{"formula": "polar orthorhombic HfO₂ (space group Pca2_1) with 3.12% of the cations replaced by Sc and 3.12% by P", "case": "unstressed, a single quasi-random Hf₃₀ScPO₆₄ supercell, uniform P reversal in which polar and spacer layers trade places", "xc": "r2SCAN+rVV10", "remark": "not checked against measurements", "energy difference between the reversed and initial states at fixed dopant positions [meV per formula unit]": -1.7, "spontaneous polarization Ps (half the switched charge along c) [μC cm⁻²]": 48.6}
{"formula": "vacancy-compensated Cr-doped Pca2₁ Hf₀.₅Zr₀.₅O₂, Cr on 18.8% of cation sites and vacancies on 4.69% of O sites", "case": "zero stress, single Hf₁₃Zr₁₃Cr₆O₆₁ SQS, homogeneous polarization switching via the tetragonal phase", "xc": "GGA-PBEsol", "remark": "not checked against measurements; an electronic state is unsure; the tetragonal structure is no minimum here, so the path may pass by others", "energy difference between the reversed and initial states at fixed dopant positions [meV per formula unit]": 54.2, "spontaneous polarization Ps (half the switched charge along c) [μC cm⁻²]": 40.1}
{"formula": "Sb-doped wurtzite AlN with Sb on 8.33% of cation sites", "case": "zero stress, one Al₄₄Sb₄N₄₈ SQS supercell, coherent switching path through the planar layered-hexagonal structure", "xc": "r²SCAN", "remark": "not checked against measurements; an electronic state is unsure", "energy difference between the reversed and initial states at fixed dopant positions [meV per formula unit]": 0.9}
{"formula": "polar orthorhombic ZrO₂ (space group Pca2_1) with 6.25% of the cations replaced by Y and 6.25% by Nb", "case": "(001) film, +2% biaxial strain, Zr₂₈Y₂Nb₂O₆₄ SQS cell, homogeneous polarization switching with polar and spacer layers interchanged", "xc": "r2SCAN+rVV10", "remark": "not checked against measurements", "energy difference between the reversed and initial states at fixed dopant positions [meV per formula unit]": -1.6, "spontaneous polarization Ps (half the switched charge along c) [μC cm⁻²]": 44.2}
{"formula": "polar orthorhombic Hf₀.₅Zr₀.₅O₂ (space group Pca2_1) with 6.25% of the cations replaced by Ge and 6.25% by Ce", "case": "unstressed, a single quasi-random Hf₁₄Zr₁₄Ge₂Ce₂O₆₄ supercell, uniform P reversal in which polar and spacer layers trade places", "xc": "LDA", "remark": "not checked against measurements", "energy difference between the reversed and initial states at fixed dopant positions [meV per formula unit]": -7.5, "spontaneous polarization Ps (half the switched charge along c) [μC cm⁻²]": 45.9}